1. monoclinic Rh3IrO8 (C2/m), indium on the rhodium site (InRh) (site 1 of 2), 1-in-6 replacement: DFT (PBE) density of states within about 0.4 eV of the Fermi energy 0.551 states/eV per atom
2. triclinic Zr3CN2 (P-1), silicon on the carbon site (SiC), 1-in-4 replacement: DFT (PBE) density of states within about 0.4 eV of the Fermi energy 0.305 states/eV per atom
3. orthorhombic LiAg2Au (Fmmm): DFT (PBE) density of states within about 0.4 eV of the Fermi energy 0.275 states/eV per atom, mixing energy relative to LiAg3 and LiAu3 in the I4/mmm structure -33.35 meV atom⁻¹
4. monoclinic HfWO4 (Pc): revTPSS density of states within about 0.4 eV of the Fermi energy 0.355 states/eV per atom
5. B2 CoFe (Pm-3m), neutral missing cobalt atom (VCo), 32 atoms/cell: DFT (PBEsol) (remark: doubtful) density of states within about 0.4 eV of the Fermi energy 0.701 states/eV per atom, spin polarisation of the electronic states near the Fermi level -53.22 %
6. HfZrCN (P3m1), neutral N vacancy, 36-atom cell: DFT (PBE) density of states within about 0.4 eV of the Fermi energy 0.297 states/eV per atom
7. α-tin (Fd-3m): WC density of states within about 0.4 eV of the Fermi energy 0.117 states/eV per atom
8. hexagonal Hg (mercury) (P6/mmm), neutral vacancy (VHg) (11-fold site), 27 atoms/cell: DFT-LDA density of states within about 0.4 eV of the Fermi energy 0.256 states/eV per atom
9. rhombohedral Sn4As3 (R-3m), phosphorus on the arsenic site (PAs) (site 2 of 2), x_P = 16.7%: SCAN density of states within about 0.4 eV of the Fermi energy 0.299 states/eV per atom
10. monoclinic AuAg3Cu8Sn4 (Cm): DFT (r2SCAN) density of states within about 0.4 eV of the Fermi energy 0.273 states/eV per atom
11. orthorhombic Ti2HfCN2 (Immm), bismuth on the titanium site (BiTi), x_Bi = 25%: WC density of states within about 0.4 eV of the Fermi energy 0.375 states/eV per atom
12. monoclinic TiAl (titanium aluminide) (C2/m), magnesium on the titanium site (MgTi), 1-in-18 replacement: DFT (PBEsol) density of states within about 0.4 eV of the Fermi energy 0.660 states/eV per atom
13. hexagonal TaNb3N4 (P-6m2), tin on the niobium site (SnNb) (site 2 of 2), 1-in-12 replacement: DFT (PBE) (remark: doubtful) density of states within about 0.4 eV of the Fermi energy 0.150 states/eV per atom
14. GeCSi6 (Cm): DFT-LDA density of states within about 0.4 eV of the Fermi energy 0.086 states/eV per atom, mixing energy relative to GeSi3 and CSi3 in the C2/m structure 2.550 meV atom⁻¹
15. hexagonal Cr4GaAlC2 (P-6m2): revPBE density of states within about 0.4 eV of the Fermi energy 0.858 states/eV per atom
16. cubic Si7C (P-43m), neutral missing carbon atom (VC), 32 atoms/cell: GFN1-xTB (tight binding) density of states within about 0.4 eV of the Fermi energy 0.434 states/eV per atom